{"formula": "Hf2GaC", "sg": "P63/mmc", "xc": "r²SCAN", "bulk resistivity at room temperature [μΩ-cm]": 19}
{"formula": "rhombohedral SrLiCu2", "sg": "R-3m", "xc": "r²SCAN", "bulk resistivity at room temperature [μΩ-cm]": 12}
{"formula": "tetragonal HfTiAuCu", "sg": "P4mm", "xc": "PBEsol", "bulk resistivity at room temperature [μΩ-cm]": 17}
{"formula": "hexagonal HfZrVN3", "sg": "P-6m2", "xc": "PBEsol", "bulk resistivity at room temperature [μΩ-cm]": 78}